Calculated properties

r²SCAN+rVV10 predicts that the reaction Si-CH3 + H2O → Si-OH + CH4 of one molecule with one Si-CH3 bond in porous carbon-doped oxide (SiCOH) with a methyl-to-silicon ratio of 2:3 (Si27C18O45H54 supercell) (for one 1.83 Å Si–C bond selected for low transition-state energy, attacked Si coordinated by 3 O and 1 C, leaving C by 3 H and 1 Si, at 110°, 110° and 112° to the breaking bond) (remark: the glass is a bond-switching model) has a zero-point correction to the energy of the molecule beside the bond before it reacts (relative to the free gas and the empty glass) of 0.06 eV, a zero-point correction to the transition-state energy (relative to the free gas and the empty glass) of -0.02 eV and a zero-point correction to the reaction energy (from the free gas and the empty glass, with the by-product removed to the gas) of 0.03 eV.